DFT results

r2SCAN+rVV10 predicts that AgNa₅Br₆ [C2/m] has an atomic volume of 25.2 Å^3/atom.
r2SCAN predicts that InSr₄Ba₃ [P4/mmm] (remark: metallic, and in good metals electrons carry most of the heat) has a ratio of bulk to shear moduli (K/G) of 1.48, a P-wave velocity V_P of 2.68 km/s, a transverse sound velocity of 1.60 km/s, an average speed of sound of 1.77 km/s, a characteristic Debye temperature Θ of 139 K and a minimum lattice contribution to the thermal conductivity of 0.23 W m-1 K-1.
r2SCAN+rVV10 predicts that Cs2InGaS4 [Fddd] has a calculated smallest direct gap of 3.30 eV.
r2SCAN gives Sc₂Ba₂O₅ [Ima2] a compression modulus of 108 GPa.
r2SCAN gives Rh₄Mg₂Si₃ [Cmce] a hyperbolic window width of 0.00 eV and an interband ε_2 averaged over 800–2500 nm of 40.
r2SCAN+U shifted to the HSE06 gap gives quadruple perovskite YCu3Fe4O12 [Im-3] a refractive index in the long-wavelength limit of 2.83, a clamped-ion dielectric permittivity ε(∞) of 7.99, a real part of the complex refractive index at 589 nm of 4.03, a direct absorption onset at α = 1 μm⁻¹ of 2.07 eV, a calculated excess of the optical onset over the energy gap of 0.00 eV and a direct absorption onset at α = 10 μm⁻¹ of 2.20 eV.
r2SCAN gives Al₃Zn₂Ba₄ [C2/m] (remark: metallic, and in good metals electrons carry most of the heat) a ratio of bulk to shear moduli (K/G) of 1.46, a P-wave velocity V_P of 3.25 km/s, a transverse sound velocity of 1.94 km/s, an average speed of sound of 2.15 km/s, a characteristic Debye temperature Θ of 201 K and a minimum lattice contribution to the thermal conductivity of 0.39 W m-1 K-1.
r2SCAN+rVV10 predicts that Ba3BiP [P21/c] has a per-atom electron population of the occupied P(3p) states of 5.0 and a normalized first moment of the occupied P 3p projected density of states about the VBM of -0.86 eV.